Simulation summary

transition-state theory on ωB97M-V//r2SCAN+rVV10 gives the reaction O-H* + SiMe3(OMe) → O-SiMe3* + MeOH (SiMe3(OMe) = methoxytrimethylsilane) on methylated a-SiO$_2$ (SiOCH model) with 2.8 Si-CH$_3$ and 1.4 OH per nm² (1.45 nm² surface unit cell, gas-phase pressure of 10 Pa) (remark: r2SCAN+rVV10 missed its lab check on sticking probabilities; one patch of a glass that a learned potential made; the slab may have a lower form) a base-10 logarithm of the per-site net rate in s⁻¹ at 150 °C, assuming no competing reactions of -9.3, a base-10 logarithm of the per-site net rate in s⁻¹ at 250 °C, assuming no competing reactions of -8.0, a base-10 logarithm of the per-site net rate in s⁻¹ at 350 °C, assuming no competing reactions of -7.1 and a base-10 logarithm of the per-site net rate in s⁻¹ at 450 °C, assuming no competing reactions of -6.4.
r2SCAN+rVV10 predicts that antipolar orthorhombic (Pbca) ZrO2 with Si on 6.25% of the cation sites, with the dopants filling adjacent cation planes in turn, normal to the polar phase's c axis (stress-free, Zr30Si2O64 cell) has an effective coordination number around Si of 4.4, an average length of bonds to Si of 1.697 Å, an effective coordination number around Zr of 6.7, an average length of bonds to Zr of 2.144 Å, an effective coordination number around O of 3.1 and an average length of bonds to O of 2.091 Å.
rev-vdW-DF2 gives the reaction Al(CH3CH(CH2)CH3)2Cl* → Al(CH3CH(CH2)CH3)Cl* + CH3CH(CH2)CH3* on Al-terminated Al3Ti(110) (remark: this method missed its lab check; the saddle has no imaginary mode on a rigid slab) a transition-state energy relative to the adsorbed reactant of 0.15 eV and an E$_{TS}$ relative to the gas-phase reactant of -1.32 eV.
r2SCAN ΔSCF gives an O atom (neighbours Ga at 1.87 Å (which has 4 O), Zn at 1.97 Å (4 O), Zn at 2.02 Å (4 O), Zn at 2.05 Å (4 O); 3.07 Å from the defect) at an O vacancy holding one H (charge +1; as H on metal; the missing O was bonded to 4 Zn; nearest metals Zn at 1.8 Å, Zn at 2.0 Å, Zn at 2.5 Å, Zn at 3.0 Å and Ga at 3.0 Å) in amorphous ternary oxide containing gallium and zinc in a mole ratio of 1 to 2 (remark: not checked against measurements; a learned potential made the glass; without the cell's charged background, about 0.2 eV higher per unit of positive charge) an O 1s binding energy relative to the average for oxygen in the defect-free film of 0.48 eV.
r2SCAN predicts that an O atom (bonded to 1 In, 1 Ga and 2 Zn; to 1 In, 1 Ga and 1 Zn without the defect; 2.98 Å from the defect) at interstitial H (charge -1; as H on metal; nearest metals Ga at 1.6 Å, Zn at 2.1 Å, Zn at 3.0 Å, In at 3.2 Å and Zn at 3.3 Å) in amorphous In-Ga-Zn-O (In:Ga:Zn = 1:1:2) (remark: not checked against measurements; a learned potential made the glass; usually not the lowest form at this charge; includes a lasting rearrangement of the glass; without the cell's charged background, about 0.2 eV higher per unit of positive charge; with the core hole its sign may differ) has a ΔE$_B$(O 1s, initial state) with respect to the pristine-film O average of -0.09 eV and an initial-state chemical shift of the O 1s XPS binding energy from the same atom's defect-free value of 0.28 eV.
r2SCAN on PBEsol geometries predicts that interstitial F at the 1/2⟨111⟩ edge dislocation in W in Im-3m (Burgers vector 1/2⟨111⟩, line along ⟨112⟩, glide plane (110), one defect per 7.7 Å of line) (remark: this method missed its lab check) has a binding energy to the dislocation (positive = attractive) of 3.92 eV.
r2SCAN with semicore states predicts that the 96 O atoms in amorphous form of InGaZnO$_4$ (defect-free, melt-quenched sample 1) (remark: such values missed their lab check; a learned potential made the glass) has an average magnitude of the ¹⁷O quadrupole coupling constant C_Q over all O atoms of 3.86 MHz, an average magnitude of C_Q(¹⁷O) for the 54 O atoms bonded to 3 metals of 4.83 MHz and an average magnitude of C_Q(¹⁷O) for the 42 O atoms bonded to 4 metals of 2.60 MHz.
rev-vdW-DF2 gives B2 on Ir(211) a net Bader charge of the adsorbate of 0.43 e, a Δφ on adsorption at 1.09 nm² per adsorbate of 0.06 eV and a top harmonic vibrational frequency of the adsorbed species of 1086 1/cm.